First-principles data

r2SCAN+U predicts that MnMoO3(SeO3)·H2O [P-1] has a main component Vzz of the EFG tensor at Mo of 8.02 ×10²¹ V/m², an EFG asymmetry (Mo) of 0.32, an absolute value of eQV_zz/h at the molybdenum nucleus of 4.27 MHz, a highest pure quadrupole resonance frequency of molybdenum of 1.26 MHz, a main component Vzz of the EFG tensor at Se of -37.2 ×10²¹ V/m² and an EFG asymmetry (Se) of 0.49.